DFT results

ordered Ga0.8Al0.2P (space group Imm2), carbon-on-phosphorus substitution (CP) (next to 4 Ga), 20% C-doped
functional: DFT (r2SCAN)
lattice constant a: 3.670 Å
b lattice parameter: 18.89 Å
unit cell dimension c: 5.329 Å
average bond length at the dopant site (4 nearest neighbors): 2.041 Å
atomic volume change ΔΩ/Ω_0: -9.112 %

TaSnS2Se2 (space group Pm), phosphorus-on-sulfur substitution (PS) (next to 2 Sn and 1 Ta), sublattice concentration 1/8
functional: r²SCAN+D3(BJ)
near-Fermi-level density of states (DOS, window half-width ≈ 0.4 eV): 0.268 states/eV per atom

thortveitite-type In2Si2O7, (110) face, 10.4 Å thick film
functional: HSE06@PBE
E_vac − E_CBM: 4.5 eV

ordered Na0.5Li0.5Ta0.5Nb0.5O3 (space group R3)
functional: DFT-PBE
remark: doubtful: it includes the strain energy of another functional's geometry
mixing energy relative to NaLiNb2O6 and NaLiTa2O6 in the R3 structure: 2.129 meV atom⁻¹

Hf3W3C5 (space group Cm), neutral tungsten on the hafnium site (WHf) (site 2 of 2), 33-atom supercell, referenced to the pure elements
functional: MACE-MPA-0 (machine-learned potential)
formation energy: 2.2 eV

WMoSe2Te2 (space group P3m1), neutral Te-on-Se antisite (next to 3 Mo), 24-atom cell, from the pure elements
functional: PBE+D3(BJ)
formation energy: 0.6 eV

wurtzite Si0.5Ge0.5, (11-20) face, film thickness: 5.9 Å, termination: H
functional: MS2
remark: doubtful: it includes the strain energy of another functional's geometry
E_surf with the bulk solid and H2 molecules as reference states: 0.138 J m⁻²

TiS (space group P63/mmc)
functional: DFT-PBE
lattice constant a: 3.257 Å
unit cell dimension c: 6.468 Å
ρ: 4.466 g/cc
mean nearest-neighbor separation: 2.480 Å
shortest interatomic distance d_min: 2.480 Å
lab value: a = 3.299, c = 6.38 Å (NiAs type), density 4.46 g/cm³ (hexagonal, theoretical density)

θ-Al2O3, (100) face, 17.4 Å thick film
functional: MS2
E_vac − E_CBM: 2.1 eV
lab value: Al2O3 (phase not stated): electron affinity 1 eV

HfSnO4 (space group Cmmm), (100) face, 13.5 Å thick film
functional: optB88-vdW
calculated direct band gap: 1.313 eV

tetragonal MoB, (110) face, 6.5 Å thick film
functional: DFT (LDA)
mean nearest-neighbor separation: 1.985 Å
geometric slab thickness excluding atomic radii: 5.308 Å
shortest interatomic distance d_min: 1.748 Å

WPtNi (space group Imm2), (100) face, 6.8 Å thick film
functional: DFT (LDA)
remark: doubtful: it includes the strain energy of another functional's geometry
surface energy per unit area: 3.2 J m⁻²

Li3Ga2AlO6 (space group C2/m), (100) face, 8.6 Å thick film
functional: HSE06@PBE
ionization potential: 6.5 eV

ordered MoSe0.25Te1.75 (space group P3m1), neutral molybdenum on the tellurium site (MoTe) (site 5 of 7), 36-atom supercell
functional: hybrid DFT (HSE06)
remark: doubtful
net spin magnetization integrated over the cell: 0.500 Bohr magnetons
highest spin moment of any atom: 0.236 Bohr magnetons

FeCo2Pd (space group P4mm), (110) surface, 7.5 Å film
functional: DFT-PBE
mean nearest-neighbor separation: 2.438 Å
geometric slab thickness excluding atomic radii: 5.899 Å
shortest interatomic distance d_min: 2.336 Å

HfZrTiN3 (space group P3m1)
functional: optB88-vdW
remark: doubtful: it includes the strain energy of another functional's geometry
enthalpy of formation: -2.0 eV atom⁻¹

Sn2GeSe6 (space group P-3m1), Nb substituting for Sn, 1 in 8
functional: r²SCAN+D3(BJ)
near-Fermi-level density of states (DOS, window half-width ≈ 0.4 eV): 0.154 states/eV per atom

hexagonal La2O2S (space group P-3m1), (11-20) surface, 6.0 Å film
functional: WC
ionization potential: 3.7 eV

In3GaSbBi3 (space group Pmm2), tin-on-indium substitution (SnIn) (site 2 of 3), 16.7% Sn-doped
functional: r²SCAN+D3(BJ)
near-Fermi-level density of states (DOS, window half-width ≈ 0.4 eV): 0.291 states/eV per atom

Ge2As2Te5 (space group P-3m1), aluminum-on-germanium substitution (AlGe), sublattice concentration 1/8
functional: rev-vdW-DF2
lattice constant a: 4.141 Å
unit cell dimension c: 16.62 Å
average bond length at the dopant site (6 nearest neighbors): 2.888 Å
atomic volume change ΔΩ/Ω_0: -0.684 %

CdSnP2 (space group P3m1), (11-20) face, 4.2 Å thick film
functional: DFT-PBEsol
mean nearest-neighbor separation: 2.440 Å
geometric slab thickness excluding atomic radii: 2.912 Å
shortest interatomic distance d_min: 2.415 Å

silver subfluoride (Ag2F), hydrogen-on-fluorine substitution (HF), 11.1% H-doped
functional: DFT (r2SCAN)
lattice constant a: 3.000 Å
unit cell dimension c: 5.660 Å
average bond length at the dopant site (6 nearest neighbors): 2.313 Å
atomic volume change ΔΩ/Ω_0: -0.746 %

ordered Ga1.5Al1.5PN2 (space group Cm), carbon-on-phosphorus substitution (CP) (next to 3 Al and 1 Ga), sublattice concentration 1/6
functional: DFT-PBEsol
lattice constant a: 5.772 Å
b lattice parameter: 10.10 Å
unit cell dimension c: 5.379 Å
average bond length at the dopant site (4 nearest neighbors): 2.019 Å
atomic volume change ΔΩ/Ω_0: -2.605 %

ordered Sn0.25Si0.25Ge0.5 (space group R3m), (11-20) face, film thickness: 6.2 Å, termination: H
functional: PBE+D3
remark: doubtful: it includes the strain energy of another functional's geometry
E_surf with the bulk solid and H2 molecules as reference states: 0.336 J m⁻²